formula; symmetry; method; average volume per atom [A^3/atom]
ScSn2TaO6; No. 38; DFT (PBEsol); 14